Within PW6B95-D3(BJ)//ωB97X-D3(BJ), the post-reaction complex in the gas-phase reaction of WCl5 with SiH(NH2)3 to give WHCl4 and SiCl(NH2)3 (doublet; second reactant: a molecular model of a hydride on nitride; surface modeled: silicon nitride) (remark: not checked against measurements; strong spin-orbit coupling is left out) is found to have an enthalpy at 298 K relative to the separated reactants of -122.6 kJ/mol.
Within r2SCAN ΔSCF, a Sr_Ga center in beta-gallium(III) oxide (C2/m, no. 12) (charge -1, on the Ga site with 6 O at 1.94 to 2.07 Å, atom: O with 2 Ga at 1.78 Å and 1 Sr at 2.26 Å, 2.3 Å from the defect) (remark: such values missed their lab check) is found to have a core-level O 1s binding-energy shift (relative to the same site in the perfect crystal) of -1.22 eV, a core-level O 1s binding-energy shift (relative to the mean over O's sites in the perfect crystal) of -1.10 eV, an initial-state part of the O 1s shift (relative to the same site in the perfect crystal) of -1.38 eV and a final-state (screening) part of the O 1s shift (relative to the same site in the perfect crystal) of 0.16 eV.
Al migration by the vacancy mechanism in MoN (Pnma) (on Mo's site, paired with a vacancy of Mo, axes b < c < a, rich limits set by the pure elements or spontaneous vacancies, ignoring other compounds) was studied in PBEsol on r2SCAN geometries (remark: the same calculation in r2SCAN missed its lab check; the perfect host can distort, which makes this less sure; a structure wasn't relaxed in its final electronic state; diffusion in real samples may be far faster), where its activation energy of diffusion with equilibrium vacancies (Mo-rich) equals 3.77 eV and its activation energy of diffusion with equilibrium vacancies (N-rich) equals 2.70 eV.
AlMe3 adsorbed on amorphous Si2N2O with 1.7 NH2, 3.4 OH and 3.4 NH per nm² (molecular adsorption, coverage 0.85 nm⁻²) was studied in r2SCAN+rVV10 (remark: one small patch, and a learned potential made the glass; the surface is metastable, as it has a lower form), where its deformation energy of the surface equals 0.37 eV, its deformation energy of the adsorbate equals 0.34 eV, its interaction energy of the deformed adsorbate and surface equals -2.14 eV and its nonlocal dispersion term of the adsorption energy equals -0.36 eV.
Within PBE0-D3(BJ)//ωB97X-D3(BJ), gaseous RuO2(OH) (name: hydroxodioxoruthenium) is found to have an electronic energy of the quartet relative to the doublet of 0.34 eV.
Within transition-state theory on r2SCAN+rVV10, the reaction [C4H9S]* + MoCl5 → Cl* + [C4H9S]MoCl4 at a full inhibitor layer of butanethiol (bound by BuSH + OH* → C4H9S* + H2O; 5.6 per nm²) on Cu2O(100) with 5.6 bridging OH/nm² (model of native copper oxide) (in-plane cell area 1.43 nm², pressure of the gas 10 Pa) (remark: not checked against measurements; a higher saddle may lie on the way; a surface atom is drawn up, over an unknown barrier; from a constrained structure, not a true saddle; includes a rearrangement of the surface; other bonds change too; the top may be a constrained point on the way into the layer; with estimated vibrations) is found to have a log10 of the reverse rate constant in s⁻¹ (400 °C) of 5.3.
the gas-phase dissociative ionization e⁻ + SnMe(OH) → Sn(OH) + CH3⁺ + 2 e⁻ was studied in r2SCAN-D4//ωB97X-D3(BJ) (remark: not checked against measurements), where its thermochemical threshold energy at 0 K equals 12.43 eV.
Within DFT-r2SCAN, an unsupported nanowire of diameter 0.79 nm with its axis along [100], made of tantalum metal (Ta) (Im-3m, no. 229) (9 atoms per unit cell) (remark: not checked against measurements; magnetic here, unlike the bulk, perhaps spuriously) is found to have an excess energy over the bulk crystal (0 K) of 1.566 eV/atom and an excess energy per nominal surface area (0 K) of 2.74 J/m².
the reaction BF3* → BF2* + F* on Mo(110) was studied in harmonic transition-state theory on r2SCAN+rVV10//rev-vdW-DF2 (remark: the same calculation in rev-vdW-DF2 missed its lab check on barriers), where its log10 of the forward rate constant in s⁻¹ (200 °C) equals 9.0, its log10 of the forward rate constant in s⁻¹ (300 °C) equals 9.7, its log10 of the forward rate constant in s⁻¹ (400 °C) equals 10.2, its log10 of the backward rate constant in s⁻¹ (300 °C, per site at unit coverages) equals 9.4 and its log10 of the reaction probability per collision from the gas (300 °C) equals 0.0.
F⁻-induced Ge–Si bond scission in the SiGe model cluster Ge(SiH3)(OH)2-SiH3 in water (explicit solvation by 4 further H2O, 1 mol dm⁻³ etchant, by an associative mechanism) was studied in ωB97M-V/SMD//B3LYP-D4 (remark: this method missed its lab check), where its Gibbs energy of the product complex relative to the separated reactants (25 °C) equals -7.8 kJ/mol.
Within DD-RSH-CAM, a K_i center in silicon (Si) (remark: a lower state may be missing; this method missed its lab check) is found to have a highest stable charge of 1 e and a lowest stable charge of 0.00 e.
Within HSE06 on r2SCAN geometries, a Zn atom (bonded to 4 O; 2.34 Å from the defect) at interstitial H (charge -1; as a hydroxyl; nearest metals Zn at 2.3 Å, In at 2.5 Å, In at 2.8 Å, Zn at 2.8 Å and Ga at 3.1 Å) in amorphous In-Ga-Zn oxide (In:Ga:Zn = 1:1:2) (remark: such values missed their lab check; a learned potential made the glass; it may ionize in a larger cell; metals trap two of the electrons, and in HSE06 such forms are almost never as stable as charge +1; includes a lasting rearrangement of the glass) is found to have a quadrupole coupling C_Q of ⁶⁷Zn of -8.0 MHz.
In-site-doped In2O3 (Ia-3) with [Sb]/([Sb] + [In]) = 3.12% (9.5×10²⁰ cm⁻³) (periodically repeated neutral dopants, site with 6 O neighbors and point symmetry -3, r2SCAN lattice constants of the pristine host, no SOC) was studied in HSE06 on r2SCAN geometries (remark: not checked against measurements; another form is close in energy, and other methods may prefer it; its carriers just fill a band of the ordered array, and might be free in a random alloy), where its calculated gap between the doped cell's filled and empty bands (at the sampled k-points) equals 0.397 eV.
Within LAK on r2SCAN geometries, a Ga atom (bonded to 4 O; 2.78 Å from the defect) at interstitial H (charge -1; as H on metal; nearest metals In at 1.9 Å, In at 1.9 Å, Ga at 2.8 Å, Ga at 2.8 Å and Zn at 3.2 Å) in am-InGaZnO4 (remark: such values missed their lab check; a learned potential made the glass; usually not the lowest form at this charge; includes a lasting rearrangement of the glass) is found to have a quadrupole coupling C_Q of ⁷¹Ga of -11.0 MHz.
the aqueous-phase conversion of [Cr(H2O)6]³⁺ to [Cr(C2O4)(H2O)4]⁺ by uptake of C2O4²⁻ and loss of 2 H2O (ligand, in any protonation state: oxalate) was studied in ωB97M-V/SMD//B3LYP-D4 with 12 explicit outer waters (remark: this method missed its lab check; the method's mean absolute error on like measurements is 1.8 log units), where its log10 of the binding constant at 25 °C equals 11.2 and its standard Gibbs energy of reaction at 25 °C equals -64.0 kJ/mol.
Within ωB97M-V//PBE0-D3(BJ), the gas-phase reaction CoI(CO)4 → CoI(CO)3 + CO (remark: this method missed its lab check; unsure, as CCSD(T) disagrees; a ground state's spin is unsure) is found to have a bond dissociation enthalpy at 298 K of 15.6 kJ/mol, a Gibbs energy of reaction at 298 K and 1 bar of -38 kJ/mol, a Gibbs energy of reaction at 500 K and 1 bar of -75 kJ/mol and a Gibbs energy of reaction at 700 K and 1 bar of -111 kJ/mol.
Si(OEt)4 adsorbed on bare Ru(0001) (coverage 0.99 per nm², intact) was studied in rev-vdW-DF2, where its shortest bond from adsorbate O to surface Ru equals 2.32 Å.
Mg substituting for W at the unstable stacking fault for 1/2[11-1] slip on (112) in tungsten (W) (Im-3m, no. 229) was studied in DFT-r2SCAN, where its Bader charge of Mg (on the site nearest the fault plane) equals 1.56 e, its distance from Mg to its nearest atom (on the site nearest the fault plane) equals 2.729 Å, its Bader charge of Mg (far from the fault) equals 1.59 e, its distance from Mg to its nearest atom (far from the fault) equals 2.784 Å and its relaxation volume (far from the fault) equals 0.3 Å³.
Sc2RuIn (P4/mmm, no. 123) (geometry optimized at the r²SCAN level) was studied in PBEsol + Boltzmann transport with a constant mean free path (remark: not checked against measurements), where its transverse orbital magnetoresistance Δρ/ρ (averaged over three axes, with field times mean free path at 100 T nm) equals 1.2 %, its transverse orbital magnetoresistance Δρ/ρ (averaged over three axes, with field times mean free path at 1000 T nm) equals 34 %, its longitudinal orbital magnetoresistance Δρ/ρ (averaged over three axes, with field times mean free path at 100 T nm) equals 0.25 % and its longitudinal orbital magnetoresistance Δρ/ρ (averaged over three axes, with field times mean free path at 1000 T nm) equals 3.4 %.
Within DFT-r2SCAN, Sc-doped monoclinic ZrO2 (P21/c) with Sc on 18.8% of cation sites and charge-compensating vacancies on 4.69% of O sites (σ = 0, single SQS configuration, Zr26Sc6O61) (remark: not checked against measurements; a more distorted form of the stress-free polar phase is lower) is found to have an energy relative to the polar Pca21 phase of -67.7 meV per formula unit.
Within optB88-vdW on rev-vdW-DF2 geometries, an ordered monolayer of the amine C4H11N (R-NH2 → RNH2*, R = butyl) on clean anatase TiO2(101) surface (remark: not checked against measurements; a small difference, which magnifies errors) is found to have a reaction energy per added molecule (on going from 2.58 to 3.45 per nm², negative if favourable) of -1.6 eV and a reaction energy per added molecule (on going from 3.45 to 5.17 per nm², negative if favourable) of -1.4 eV.
Within optB88-vdW//rev-vdW-DF2, SiCl3/NiSi(010) (Ni/Si-terminated, axis convention b < a < c) (remark: the same calculation in rev-vdW-DF2 missed its lab check) is found to have a formation energy (against HCl(g), SiH4(g) and H2(g)) of -3.58 eV.
Within r2SCAN+rVV10, a free-standing (111) film of 5 cation layers cut from polar orthorhombic (Pca21) HfO2 (polar axis c, with 2 × (F⁻ added on the positive face and O replaced by F on the negative face) per 45 Å² cell) (remark: not checked against measurements) is found to have an effective coordination number in cation layer 1 (counted from the polarization's positive face) of 6.0, an effective coordination number in cation layer 2 (counted from the polarization's positive face) of 6.8, an effective coordination number in cation layer 3 (counted from the polarization's positive face) of 6.8, an effective coordination number in cation layer 4 (counted from the polarization's positive face) of 6.7 and an effective coordination number in cation layer 5 (counted from the polarization's positive face) of 6.0.
the gas-phase oxidative addition RhCp(CO) + H2 → RhH2Cp(CO) was studied in CCSD(T)//ωB97X-D3(BJ) (remark: the same calculation in ωB97M-V missed its lab check on transition metals' reaction enthalpies), where its reaction enthalpy at 298 K equals -161.6 kJ/mol.